Crystal  Space group  Method  Temperature coefficient of resistance (TCR) at room temperature [% per K]  77 K resistivity [μΩ cm]  8 nm wire resistivity at room temperature along the best of three axes [μΩ cm]  300 K current-weighted mean free path of conduction electrons [nm]  Transport relaxation time τtr (Drude model, 300 K) [fs]  Wiedemann–Franz estimate of κe at room temperature [W/m-K]
L12 Ni3Sn  Pm-3m  r²SCAN  0.36  5.7  78  16  47  20
YNiC2  Amm2  r²SCAN  0.40  8.2  45  4.6  7.6  12
TbNiGe3  Cmmm  r²SCAN  0.35  5.3  36  8.1  9.8  25
Er5Si3  P63/mcm  r²SCAN  0.35  21  150  3.9  12  6.7
Ta8W  I4/mmm  PBEsol with spin–orbit coupling  0.35  2.9  17  4.0  6.3  45
Pd5ZnSe  P4/mmm  r²SCAN  0.35  5.8  47  12  19  25
Y3Mg3PdCu2  P-62m  r²SCAN  0.35  9.5  39  3.5  7.3  15
Y5GaSe4  I4/m  r²SCAN  0.36  4.5  40  8.3  12  26
hexagonal Ta2N  P-31m  PBEsol with spin–orbit coupling  0.37  4.7  28  5.7  11  25
BaRh2Sn2  I4/mmm  PBEsol with spin–orbit coupling  0.34  5.7  32  10  16  27
Zr4Pd2N  Fd-3m  r²SCAN  0.35  29  180  1.9  7.4  4.8
B20 RhSn  -  PBEsol with spin–orbit coupling  0.36  8.5  110  12  31  15